Computed values

Pd₂Au₅AgHg in Cm by SOGGA → density of states within about 0.4 eV of the Fermi level 0.343 states/eV per atom, energy of mixing from Pd2Au5Ag2 and Pd2Au5Hg2 in the C2/m structure 1.531 meV/atom
Sr₈AsP₅ in I4̄, Vac_P[0] (site 2 of 2), 28-atom cell by DFT-LDA → density of states within about 0.4 eV of the Fermi level 0.521 states/eV per atom
Ba3Au4 in R-3, neutral Au vacancy (site 2 of 3), 28-atom cell by r2SCAN meta-GGA → density of states within about 0.4 eV of the Fermi level 0.619 states/eV per atom
CdGeAs₂ in Cm by DFT (PBEsol) → density of states within about 0.4 eV of the Fermi level 0.289 states/eV per atom
TaMo₁₅ in Pm3̄m, Pb_Mo (site 2 of 4), 1 in 30 by HSE06 hybrid DFT → density of states within about 0.4 eV of the Fermi level 0.425 states/eV per atom
Fe₂Co in P3̄m1, Ni_Co, 1 in 9 by r2SCAN meta-GGA → density of states within about 0.4 eV of the Fermi level 0.525 states/eV per atom, spin polarisation near the Fermi level -50.42 %, net spin moment of the cell 65.8 μB, largest spin moment on one atom 2.893 μB
Ca₃Ni₄Sn₄ in I4̄3m, Vac_Ni[0], 33-atom cell by r²SCAN+rVV10 → density of states within about 0.4 eV of the Fermi level 0.578 states/eV per atom
InBiO₂ in R3̄m, Pb_In, 1 in 7 by OFR2 → density of states within about 0.4 eV of the Fermi level 0.132 states/eV per atom
Y₈GeP₃S₄ in R3̄m, Vac_S[0] (site 1 of 2), 32-atom cell by DFT (PBEsol) → density of states within about 0.4 eV of the Fermi level 0.292 states/eV per atom
CaScAu4 in P4/mmm, Pt substituting for Au (next to 5 Au, 4 Ca and 1 Sc), 1 in 16 by HSE06 hybrid DFT → density of states within about 0.4 eV of the Fermi level 0.395 states/eV per atom
Y₅As₃ in P3̄1m, Pb_As, 1 in 18 by r²SCAN+SOC → density of states within about 0.4 eV of the Fermi level 0.669 states/eV per atom
La₆GeBi₂Te₃ in C2/m, Biᵢ[0], 36-atom cell by DFT (PBEsol) → density of states within about 0.4 eV of the Fermi level 0.421 states/eV per atom